Simulation summary

* interface between TiNi and diamond(111): r2SCAN energy per unit interface area 2.63 J/m2
* Sn(100) on top of Sr-terminated SrZrO₃(101) (orthorhombic perovskite structure): r2SCAN+rVV10 (remark: this method failed a lab check: a work of adhesion's change between two substrates) interface separation energy 0.64 J/m2, work of adhesion (lesser of the work of separation and twice the metal surface energy) 0.64 J/m2, contact angle θ 86 °
* amorphous Sr₀.₅Ta₀.₅O₁.₀₇N₀.₄₆ gate dielectric on 4H-SiC: r2SCAN with hybrid band edges (remark: a learned potential made the glass) valence band discontinuity (barrier for holes from 4H-SiC into Sr₀.₅Ta₀.₅O₁.₀₇N₀.₄₆) 1.297 eV
* Al0.5Ga0.5P/Al0.9375Ga0.0625As on GaAs0.1875P0.8125(001): HSE06 with spin–orbit coupling conduction band lineup (Al₀.₉₃₇₅Ga₀.₀₆₂₅As measured from Al₀.₅Ga₀.₅P) -0.094 eV, valence band lineup (Al₀.₅Ga₀.₅P measured from Al₀.₉₃₇₅Ga₀.₀₆₂₅As) -0.398 eV, theoretical bandgap of Al₀.₅Ga₀.₅P 2.182 eV, theoretical bandgap of Al₀.₉₃₇₅Ga₀.₀₆₂₅As 1.690 eV
* I-42d CuInTe2(110) on I-42d AgAlTe2(110): r2SCAN+rVV10 with HSE06 band edges (remark: not checked against measurements) valence band lineup (CuInTe₂ measured from AgAlTe₂) 0.44 eV, conduction band lineup (CuInTe₂ measured from AgAlTe₂) -0.69 eV
* Mg₀.₁₂₅Cd₀.₈₇₅Se/ZnTe₀.₈₁₂₅Se₀.₁₈₇₅ grown on ZnTe(001): HSE06 with spin–orbit coupling conduction band lineup (ZnTe0.8125Se0.1875 measured from Mg0.125Cd0.875Se) 0.989 eV, valence band lineup (Mg0.125Cd0.875Se measured from ZnTe0.8125Se0.1875) -0.823 eV, theoretical bandgap of Mg0.125Cd0.875Se 1.615 eV, theoretical bandgap of ZnTe0.8125Se0.1875 1.780 eV
* interface between TaV₂ and SiGe(110): r2SCAN with HSE06 band edges (remark: this method failed its lab check) electron injection barrier 0.60 eV, hole injection barrier 0.43 eV
* P4/nmm ZrSiS(001) on Pbcn CaNb2O6(010): r2SCAN+rVV10 with HSE06 band edges (remark: this method failed a lab check: a barrier's change between two metals on one substrate) electron injection barrier 0.88 eV, hole injection barrier 4.41 eV